First-principles data

1. MnNi2Au in P4/mmm: r2SCAN real relative permittivity (n² − k²) at 633 nm -2.1, imaginary part of the dielectric function at 633 nm 33
2. YNiCuIn in F-43m: r2SCAN real relative permittivity (n² − k²) at 633 nm -8.4, imaginary part of the dielectric function at 633 nm 12
3. CaMg3In9 in C2/m: r2SCAN real relative permittivity (n² − k²) at 633 nm -29, imaginary part of the dielectric function at 633 nm 25
4. NbWB2 in Pmc21: r2SCAN real relative permittivity (n² − k²) at 633 nm -0.74, imaginary part of the dielectric function at 633 nm 17
5. SrMg6Sn2 in P4/mmm: r2SCAN real relative permittivity (n² − k²) at 633 nm -14, imaginary part of the dielectric function at 633 nm 28
6. BiGaSbO6 in P-31c: r2SCAN real relative permittivity (n² − k²) at 633 nm 4.1, imaginary part of the dielectric function at 633 nm 2.5
7. Y2Ni2Pd in Immm: r2SCAN real relative permittivity (n² − k²) at 633 nm 0.28, imaginary part of the dielectric function at 633 nm 21
8. LaY2Al9 in R-3m: r2SCAN real relative permittivity (n² − k²) at 633 nm -10, imaginary part of the dielectric function at 633 nm 26